Computed values

When Si₀.₈₆Ti₀.₁₄O₂ glass is calculated with r2SCAN+rVV10 (remark: a learned potential made the glass; the cells have voids; this method failed its lab check; its conductivities tend to be low), the κAF(300 K) is 0.906 W/m-K and the thermal diffusivity κ/(ρc) at 300 K is 0.530 mm²/s.